First-principles data

With transition-state theory on rev-vdW-DF2//r2SCAN+rVV10, we obtain for the reaction SiH3Cl(g) → SiH3* + Cl* (dissociative adsorption) at the two atoms of the upper terrace's last dimer (bare Si and bare Si) on otherwise H-covered Si(001)-2×1 with rebonded SB steps (4.73 nm² cell) (remark: r2SCAN+rVV10 missed its lab check on barriers) a log10 of the gas-surface reaction rate in s⁻¹ per free site at a reactant gas pressure of 1 Torr and 400 °C of 2.3, a log10 of the gas-surface reaction rate in s⁻¹ per free site at a reactant gas pressure of 1 Torr and 600 °C of 2.3, a log10 of the gas-surface reaction rate in s⁻¹ per free site at a reactant gas pressure of 1 Torr and 800 °C of 2.3, a log10 of the gas-surface reaction rate in s⁻¹ per free site at a reactant gas pressure of 1 Torr and 1000 °C of 2.3, a common logarithm of the rate constant in s⁻¹ for the adsorbed reactant to cross the barrier at 400 °C of 10.4 and a common logarithm of the rate constant in s⁻¹ for the adsorbed reactant to cross the barrier at 600 °C of 10.6.

Calculations on the etch step (*O)2SiF2 + FNO(g) → (*O)SiF3 + *ONO (FNO breaking the Si-O back bond) on F-covered SiO2(0001) (α-quartz, 9.7 F/nm²) (lateral cell size: 1.44 nm²) with transition-state theory on HSE06-D3(BJ)//r2SCAN+rVV10 (remark: r2SCAN+rVV10 missed its lab check on barriers; a lower path may exist) yield a log₁₀[r(1 Torr, 25 °C)/s⁻¹] for reaction from the gas phase (r per free site) of -13.0, a log₁₀[r(1 Torr, 250 °C)/s⁻¹] for reaction from the gas phase (r per free site) of -7.3, a log₁₀[r(1 Torr, 600 °C)/s⁻¹] for reaction from the gas phase (r per free site) of -4.0 and a log10 of the rate constant in s⁻¹ for passage from the adsorbed state through the TS at 25 °C of -3.9.